DFT-r2SCAN gives β-TaNO [P21/c] (-1.2% uniaxial strain along [001]) an energy relative to the unstrained structure of 2.199 meV per atom and a uniaxial tensile stress (negative in compression) of -5.157 GPa.
SevenNet-0 (machine-learned potential) gives a 2D sheet of Mn2P2S3Te3 (in-plane strain: +4%, biaxial) an energy relative to the unstrained structure of 14.88 meV per atom and an average in-plane stress (tensile positive) of 1.590 N/m.
PBE+U predicts that ordered Hg0.5Zn0.5S [P3m1] (-1.2% biaxial strain parallel to (0001)) has an energy relative to the unstrained structure of 2.290 meV per atom and an avg. in-plane stress (+ = tension) of -1.190 GPa.
PET-OMAD-S+D3(BJ) (machine-learned potential) predicts that ordered MoS0.75Se1.25 [Pm] (uniaxial [100] strain of -0.5%) has an energy relative to the unstrained structure of 0.260 meV per atom and a uniaxial tensile stress (negative in compression) of -0.939 GPa.
PET-OMAD-S (machine-learned potential) gives Ni3Pd2PtSi3 [Amm2] (-0.8% biaxial strain parallel to (010)) an energy relative to the unstrained structure of 1.092 meV per atom and an avg. in-plane stress (+ = tension) of -1.846 GPa.
PET-OMat-S (machine-learned potential) gives Co3Cu [I4/mmm] (+1.6% biaxial strain parallel to (110)) an energy relative to the unstrained structure of 5.803 meV per atom and an avg. in-plane stress (+ = tension) of 5.187 GPa.
DFT-PBE predicts that Be3Na2S4 [P-6m2] (-1.2% biaxial strain parallel to (0001)) has an energy relative to the unstrained structure of 2.462 meV per atom and an avg. in-plane stress (+ = tension) of -1.733 GPa.
rigid-ion Morse (force field) gives Mg5O6Zn [C2/m] (-1.5% biaxial strain parallel to (010)) an energy relative to the unstrained structure of 4.692 meV per atom and an avg. in-plane stress (+ = tension) of -5.436 GPa.
DFT-PBEsol gives LaO8ScTa2 [Cm] (+2% biaxial strain parallel to (001)) an energy relative to the unstrained structure of 7.443 meV per atom and an avg. in-plane stress (+ = tension) of 4.582 GPa.
DFT-PBE predicts that Au2K3O2Rb3 [P-4m2] (uniaxial [110] strain of +1.2%) has an energy relative to the unstrained structure of 0.292 meV per atom and a uniaxial tensile stress (negative in compression) of 0.279 GPa.
MACE-MPA-0 (machine-learned potential) gives alpha-MoSi2 [I4/mmm] (biaxially strained by +1.5% in the (110) plane, cell otherwise fixed) an energy relative to the unstrained structure of 11.27 meV per atom and an avg. in-plane stress (+ = tension) of 8.520 GPa.
MACE-MPA-0+D3(BJ) (machine-learned potential) predicts that 2H-GaS (-1.5% biaxial strain parallel to (0001)) has an energy relative to the unstrained structure of 4.793 meV per atom and an avg. in-plane stress (+ = tension) of -2.428 GPa.
SevenNet-0 (machine-learned potential) gives HfO6SnSr2 [P4/m] (uniaxial [100] strain of +1.6%) an energy relative to the unstrained structure of 2.026 meV per atom and a uniaxial tensile stress (negative in compression) of 2.942 GPa.
rigid-ion Morse (force field) gives ordered Mg0.5Zn0.5O [R3m] (+0.8% biaxial strain parallel to (0001)) an energy relative to the unstrained structure of 1.096 meV per atom and an avg. in-plane stress (+ = tension) of 1.834 GPa.
DFT-PBEsol gives ordered Ge1.5Si1.5N4 [P-6] (+2% biaxial strain parallel to (0001)) an energy relative to the unstrained structure of 12.75 meV per atom and an avg. in-plane stress (+ = tension) of 8.859 GPa.
CHGNet 0.3.0+D3(BJ) (machine-learned potential) predicts that W3MoSe8 [Imm2] (-1% biaxial strain in the (001) plane) has an energy relative to the unstrained structure of 1.292 meV per atom and an avg. in-plane stress (+ = tension) of -1.148 GPa.
DFT-PBEsol predicts that ordered SnS1.75Te0.25 [R3m] (-1% biaxial strain parallel to (0001)) has an energy relative to the unstrained structure of 1.506 meV per atom and an avg. in-plane stress (+ = tension) of -0.833 GPa.
PET-OMAD-S (machine-learned potential) gives HgSe2Te2Zn3 [P3m1] (-3% biaxial strain parallel to (0001)) an energy relative to the unstrained structure of 13.88 meV per atom and an avg. in-plane stress (+ = tension) of -2.840 GPa.
MACE-MPA-0 (machine-learned potential) gives B4ReTh [Cmmm] (+1% biaxial strain parallel to (001)) an energy relative to the unstrained structure of 3.591 meV per atom and an avg. in-plane stress (+ = tension) of 5.052 GPa.
CHGNet 0.3.0 (machine-learned potential) predicts that O3SrTi [P63/mmc] (+2.4% biaxial strain parallel to (0001)) has an energy relative to the unstrained structure of 10.90 meV per atom and an avg. in-plane stress (+ = tension) of 5.650 GPa.
SevenNet-l3i5 (machine-learned potential) gives ordered Mg0.5Zn0.5F2 [Cmmm] (under +3% shear between [010] and [001]) an energy relative to the unstrained structure of 1.393 meV per atom and a shear stress τ of 1.265 GPa.
DFT-PBEsol gives AlPO4 [I-4] (-2% biaxial strain in the (001) plane) an energy relative to the unstrained structure of 1.279 meV per atom and an avg. in-plane stress (+ = tension) of -0.650 GPa.
DFT-PBEsol gives NbP [I41md] (biaxially strained by +1.5% in the (100) plane, cell otherwise fixed) an energy relative to the unstrained structure of 8.913 meV per atom and an avg. in-plane stress (+ = tension) of 6.322 GPa.
PET-OMat-S (machine-learned potential) gives ordered Hf0.5Zr0.5O2 [I41/a] (uniaxial [001] strain of +1.2%) an energy relative to the unstrained structure of 1.273 meV per atom and a uniaxial tensile stress (negative in compression) of 2.925 GPa.
DFT-PBE predicts that ordered PbS0.5Se0.5 [R-3m] (+1.5% biaxial strain parallel to (0001)) has an energy relative to the unstrained structure of 2.826 meV per atom and an avg. in-plane stress (+ = tension) of 1.089 GPa.
DFT-PBEsol gives rhombohedral BaTiO3 [R3m] (+3% biaxial strain in the (0001) plane) (remark: doubtful) an energy relative to the unstrained structure of 20.36 meV per atom.
DFT (LDA) gives 1T-Se2Sn [P-3m1] (uniaxial [11-20] strain of +0.5%) an energy relative to the unstrained structure of 0.172 meV per atom and a uniaxial tensile stress (negative in compression) of 0.449 GPa.
PET-OMAD-S (machine-learned potential) predicts that cubic double perovskite Ba2BiO6Ta (-0.8% biaxial strain parallel to (001)) has an energy relative to the unstrained structure of 1.926 meV per atom and an avg. in-plane stress (+ = tension) of -2.486 GPa.
SevenNet-0 (machine-learned potential) gives a sheet of SnSTe (+1% biaxial strain in its plane) an energy relative to the unstrained structure of 0.654 meV per atom and an average in-plane stress (tensile positive) of 0.873 N/m.
DFT (LDA) predicts that Zn5SSe3Te [Imm2] (+3% biaxial strain in the (001) plane, other dimensions held) has an energy relative to the unstrained structure of 17.69 meV per atom and an avg. in-plane stress (+ = tension) of 3.925 GPa.
PET-OMat-S (machine-learned potential) gives GeSiO4 [I-4] (-1.2% biaxial strain in the (110) plane) an energy relative to the unstrained structure of 1.134 meV per atom and an avg. in-plane stress (+ = tension) of -0.920 GPa.
DFT-PBEsol predicts that Cd3SeTe2 [Cm] (+1% uniaxial strain along [001], other dimensions held) has an energy relative to the unstrained structure of 0.348 meV per atom and a uniaxial tensile stress (negative in compression) of 0.546 GPa.